Simulation summary

GGA-PBEsol predicts that TaMoCN (#187) has an electronic density of states near the Fermi level (within about 0.4 eV) of 0.492 states/eV per atom.
r²SCAN gives TaWS4 (#187) an electronic density of states near the Fermi level (within about 0.4 eV) of 0.319 states/eV per atom.
MS2 gives Hf substituting for Zr in Zr3C2 (R-3c) (16.7% Hf) an electronic density of states near the Fermi level (within about 0.4 eV) of 0.547 states/eV per atom.
SCAN gives SnSb2Te4 (#12) (remark: doubtful: the cells may differ in a second way, such as a distortion that only some of them made, so their differences needn't come from the stated change) an electronic density of states near the Fermi level (within about 0.4 eV) of 0.349 states/eV per atom.
GGA-PBE predicts that a copper dopant on a ruthenium site (next to 8 Ga) in Ru6Ga5Al (#47) (8.33% Cu doping) has an electronic density of states near the Fermi level (within about 0.4 eV) of 0.657 states/eV per atom.
GGA-PBEsol predicts that Al substituting for Si (next to 5 Si and 5 W) in W2GeSi3 (Aem2) (16.7% Al) has an electronic density of states near the Fermi level (within about 0.4 eV) of 0.234 states/eV per atom.
DFT-LDA gives Ga substituting for Pt (next to 6 Cu and 6 Pt) in IrPt2Cu3 (P3m1) (12.5% Ga) an electronic density of states near the Fermi level (within about 0.4 eV) of 0.751 states/eV per atom and a maximum spin magnetic moment on a single atom of 0.001 Bohr magnetons.
GGA-PBEsol gives VFeN2 (P-4m2) an electronic density of states near the Fermi level (within about 0.4 eV) of 0.820 states/eV per atom, a spin polarization P close to the Fermi level of -1.75 % and a maximum spin magnetic moment on a single atom of 0.285 Bohr magnetons.